Calculated properties

A Zn atom (neighbours O at 1.92, 2.01 and 2.03 Å; H at 1.66 Å; nearest metal Zn at 2.94 Å; 1.66 Å from the defect) at interstitial H (charge -1; as H on metal; nearest metals Zn at 1.7 Å, Zn at 1.8 Å, Zn at 2.2 Å, Zn at 2.7 Å and Zn at 2.7 Å) in amorphous In-Zn oxide (In:Zn = 1:5) was studied in HSE06 on r2SCAN geometries (remark: such values missed their lab check; a learned potential made the glass; usually not the lowest form at this charge), where its QCC C_Q for Zn-67 equals 31.0 MHz and its EFG asymmetry parameter η equals 0.34.

A Zn atom (bonded to 4 O; 3.62 Å from the defect) at interstitial H (charge -1; as a hydroxyl; nearest metals Zn at 2.3 Å, Zn at 2.4 Å, Zn at 2.6 Å, Ga at 2.6 Å and Zn at 2.6 Å) in amorphous Ga-Zn mixed oxide with a molar Ga-to-Zn ratio of 1:5 was studied in DFT (r2SCAN) (remark: such values missed their lab check; a learned potential made the glass; metals trap two of the electrons, and in HSE06 such forms are almost never as stable as charge +1; includes a lasting rearrangement of the glass), where its QCC C_Q for Zn-67 equals 22.4 MHz and its EFG asymmetry parameter η equals 0.46.

A Zn atom (bonded to 4 O; to 5 O without the defect; 3.95 Å from the defect) at an O vacancy holding one H (charge -1; as H on metal; the missing O was bonded to 2 In and 2 Zn; nearest metals Zn at 1.9 Å, In at 2.1 Å, Zn at 2.4 Å, In at 2.5 Å and Zn at 2.9 Å) in amorphous In-Zn mixed oxide with a molar In-to-Zn ratio of 1:2 was studied in LAK on r2SCAN geometries (remark: such values missed their lab check; a learned potential made the glass; it may ionize in a larger cell; metals trap two of the electrons, and in HSE06 such forms are almost never as stable as charge +1; includes a lasting rearrangement of the glass), where its QCC C_Q for Zn-67 equals 22.3 MHz.

A Zn atom (bonded to 4 O; 3.27 Å from the defect) at an O vacancy holding one H (charge +1; as H on metal; the missing O was bonded to 1 In and 2 Zn; nearest metals Zn at 1.9 Å, Zn at 2.0 Å, In at 2.3 Å, Zn at 2.8 Å and Zn at 3.1 Å) in In-Ga-Zn oxide (amorphous, 5:1:6 metal atomic ratio) was studied in DFT (r2SCAN) (remark: such values missed their lab check; a learned potential made the glass; includes a lasting rearrangement of the glass), where its QCC C_Q for Zn-67 equals 26.1 MHz and its EFG asymmetry parameter η equals 0.56.

A Zn atom (bonded to 4 O; 2.64 Å from the defect) at interstitial H (charge -1; as a hydroxyl; nearest metals Ga at 2.4 Å, Ga at 2.6 Å, Zn at 2.6 Å, Zn at 2.8 Å and Zn at 3.0 Å) in amorphous Ga-Zn mixed oxide with a molar Ga-to-Zn ratio of 1:2 was studied in DFT (r2SCAN) (remark: such values missed their lab check; a learned potential made the glass; metals trap two of the electrons, and in HSE06 such forms are almost never as stable as charge +1), where its QCC C_Q for Zn-67 equals 27.9 MHz and its EFG asymmetry parameter η equals 0.46.